{"compound": "periclase (MgO)", "system": "complex of H at an interstitial site and a Mg monovacancy, charge 0, spin 1/2, about C4v symmetry", "method": "DFT-HSE06", "remark": "HSE06, which gave the structure, may spread the hole too far", "integrated spin density summed over all H sites [electrons]": 0.00, "integrated spin density summed over all Mg sites [electrons]": -0.02, "integrated spin density summed over all O sites [electrons]": 1.02}
{"compound": "the reaction CO* → C* + O* on Ru(10-15) precovered with 8.9 CO per nm²", "system": "1.35 nm² cell", "method": "harmonic transition-state theory on rev-vdW-DF2", "remark": "this method missed its lab check on clean surfaces' barriers; the layer rearranges into a higher form than its reference, and a lower one may exist; the search may have missed a lower arrangement of the layer; any barrier to entering the layer is left out", "common logarithm of the reaction probability per surface collision from the gas phase at 300 °C, layer blocking not included": 0.0}
{"compound": "Li3Pd", "space_group": "Fm-3m", "system": "r2SCAN structure", "method": "r2SCAN with spin–orbit coupling + Boltzmann transport with a constant mean free path", "remark": "not checked against measurements", "transverse orbital magnetoresistance ratio averaged over three axes for field times mean free path of 100 T nm [%]": 1.2, "transverse orbital magnetoresistance ratio averaged over three axes for field times mean free path of 1000 T nm [%]": 23, "three-axis-averaged longitudinal orbital magnetoresistance at Bλ = 100 T·nm [%]": 0.33, "three-axis-averaged longitudinal orbital magnetoresistance at Bλ = 1000 T·nm [%]": 5.0}
{"compound": "an O vacancy in amorphous Ga-Zn oxide (Ga:Zn = 1:2)", "system": "mean over samples", "method": "HSE06 (relaxed in HSE06) + transition-state theory with r2SCAN prefactors", "remark": "a learned potential made the glass; not checked against measurements", "Arrhenius activation energy of the defect diffusivity (q = +2, 100–400 °C) [eV]": 1.53}
{"compound": "gas-phase reaction WF6 + SiH(OSiH3)3 → WHF5 + SiF(OSiH3)3", "system": "second reactant: a molecular model of a hydride; surface modeled: silica", "method": "transition-state theory with Eckart tunneling on PW6B95-D3(BJ)//ωB97X-D3(BJ)", "remark": "not checked against measurements", "log10(k∞/cm³ molecule⁻¹ s⁻¹) at 100 °C": -27.5, "log10(k∞/cm³ molecule⁻¹ s⁻¹) at 200 °C": -24.9, "log10(k∞/cm³ molecule⁻¹ s⁻¹) at 300 °C": -23.2, "log10(k∞/cm³ molecule⁻¹ s⁻¹) at 400 °C": -21.9}
{"compound": "oxygen vacancy near the a-HfO2/a-InGaZnO4 interface", "system": "0.1 Å into the amorphous InGaZnO4 from interface 2, total charge 0, reaction: the O vacancy + H2 → 2 H on its cations", "method": "r2SCAN + transition-state theory with a kT/h prefactor", "remark": "one path at one site in one model; not checked against measurements", "log10 kr (s⁻¹, ZPE-corrected, T = 125 °C)": 8.1, "log10 kr (s⁻¹, ZPE-corrected, T = 400 °C)": 10.3}
{"compound": "the gas-phase reaction SiCl3(dmp) → SiCl3 + dmp", "system": "dmp: 3-dimethylaminopropyl", "method": "ωB97M-V//PBE0-D3(BJ)", "remark": "not checked against measurements", "reaction enthalpy for bond cleavage at 298 K [kJ mol⁻¹]": 394.8, "reaction Gibbs energy, ΔrG, at T = 298 K and p = 1 bar [kJ mol⁻¹]": 331, "reaction Gibbs energy, ΔrG, at T = 500 K and p = 1 bar [kJ mol⁻¹]": 286, "reaction Gibbs energy, ΔrG, at T = 700 K and p = 1 bar [kJ mol⁻¹]": 241}
{"compound": "clean Cu(111)", "system": "surface Cu atom (bonded to 9 Cu, and to Hf of the adsorbate; 0.2 Å below the adsorbate-free surface's top heavy atom) beside intact adsorbed HfCl4, coverage 1.14 per nm²", "method": "PBEsol ΔSCF on r2SCAN+rVV10 geometries", "remark": "its lab check passed, but had no case like this", "Cu 2p3/2 BE (vs. EF, one-point calibration to experiment) [eV]": 933.21, "EB(Cu 2p3/2) − EB(substrate Cu 2p3/2) [eV]": 0.40}
{"compound": "MoSi2(10-11) surface reaction CHNH2* → CHNH* + H* (hexagonal crystal structure, Si-terminated slab)", "method": "r2SCAN+rVV10//rev-vdW-DF2", "remark": "not checked against measurements", "reaction energy for separately adsorbed reactants and products [eV]": -0.66}
{"compound": "I41/amd TiO2 (anatase) as a freestanding (100) slab 8 cation layers thick", "system": "2×1 cell, with 4 × (O replaced by 2 F) on each face per 72 Å² cell", "method": "r2SCAN+rVV10", "remark": "not checked against measurements; the k-mesh can miss a band edge", "electron affinity from the bulk CBM, averaged over both surfaces [eV]": 7.15}
{"compound": "amorphous oxide with a metal composition of In:Ga:Zn = 3:2:1", "system": "In atom (bonded to 6 O; 3.79 Å from the defect) at an O vacancy (charge 0; the missing O was bonded to 2 In and 1 Zn; nearest metals In at 1.6 Å, In at 2.3 Å, Ga at 2.8 Å, Zn at 2.9 Å and Ga at 3.4 Å)", "method": "LAK on r2SCAN geometries", "remark": "such values missed their lab check, which had only other elements; a learned potential made the glass", "¹¹⁵In C_Q [MHz]": -202}
{"compound": "single Cr atom on freestanding 1T-TiS2 monolayer with two S vacancies at nearest sites on opposite faces", "method": "r2SCAN+rVV10", "remark": "not checked against measurements; the empty opening is metastable; assumes that the spin changes freely; a lower state that displaces an atom of the sheet isn't counted; a site away from the opening is lower", "energy barrier for passing through the monolayer from its lowest-energy site [eV]": 1.51}
{"compound": "low quartz (SiO2)", "system": "As at an interstitial site", "method": "DFT-r2SCAN", "remark": "the spin is unsure; a lower state may be missing", "on-site magnetic moment of As in the +2 charge state, integrated over the PAW sphere [Bohr magnetons]": 0.46, "on-site magnetic moment of As in the 0 charge state, integrated over the PAW sphere [Bohr magnetons]": 0.40, "on-site magnetic moment of As in the -2 charge state, integrated over the PAW sphere [Bohr magnetons]": 0.42}
{"compound": "Be-doped layered hexagonal ZnO (33.3% of cation sites, layers held flat)", "system": "stress-free, one quasi-random Zn32Be16O48 cell", "method": "r2SCAN+rVV10", "effective CN of Zn": 3.8, "mean bond length of zinc atoms [angstrom]": 1.964, "effective CN of Be": 3.0, "mean bond length of beryllium atoms [angstrom]": 1.614, "effective CN of O": 2.7, "mean bond length of oxygen atoms [angstrom]": 1.756}
{"compound": "bare Ru(0001) versus amorphous HfO2 with 6.7 OH per nm²", "system": "initial uptake of HfCl4 after the inhibitor diethyl sulfide (100 Pa; a layer with a one-molecule gap in each cell wherever it stays), precursor at 10 Pa", "method": "transition-state theory on optB88-vdW//r2SCAN+rVV10 (no better than guessing on published processes)", "remark": "r2SCAN+rVV10 missed its lab check on sticking probabilities; first steps on ideal surfaces, not a film's selectivity; one patch of a glass that a learned potential made; this approach missed its lab check on selectivity; uptake on HfO2 may be too high; uptake on Ru(0001) is rough", "log10(R_Ru(0001)/R_HfO2) for uptake at 150 °C": 0.0, "log10(R_Ru(0001)/R_HfO2) for uptake at 250 °C": 0.0, "log10(R_Ru(0001)/R_HfO2) for uptake at 350 °C": 0.0}
{"compound": "a-InGaO (In:Ga = 1:1)", "system": "Ga atom (neighbours O at 1.89, 1.92, 1.96, 2.03 and 2.06 Å; nearest metal In at 3.09 Å; 2.54 Å from the defect) at interstitial H (charge +1; as a hydroxyl; nearest metals Ga at 2.5 Å, Ga at 2.7 Å, In at 2.7 Å, In at 2.7 Å and Ga at 2.8 Å)", "method": "DFT-r2SCAN", "remark": "such values missed their lab check; a learned potential made the glass", "NQCC C_Q for Ga-71 [MHz]": -8.8, "EFG tensor asymmetry": 0.46}